Within transition-state theory on r2SCAN+rVV10 (no better than guessing on published processes), the initial uptake of MoO2Cl2 after the inhibitor (dimethylamino)trimethylsilane (100 Pa; a full layer wherever it stays) on bare Mo(110) versus dried amorphous SiO2, with strained, exposed Si and 1.4 free OH per nm² (10 Pa precursor partial pressure) (remark: this method missed its lab check on sticking probabilities; first steps on ideal surfaces, not a film's selectivity; one patch of a glass that a learned potential made; the limits are for a further step that takes 1 s or no time; the slab has a lower form; this approach missed its lab check on selectivity; uptake on Mo(110) may be too high) is found to have a lower limit of log10 of the uptake rate on Mo(110) over that on dried SiO2 (400 °C) of 4.5, a lower limit of log10 of the uptake rate on Mo(110) over that on dried SiO2 (550 °C) of 4.4, a upper limit of log10 of the uptake rate on Mo(110) over that on dried SiO2 (400 °C) of 5.6 and a upper limit of log10 of the uptake rate on Mo(110) over that on dried SiO2 (550 °C) of 7.7.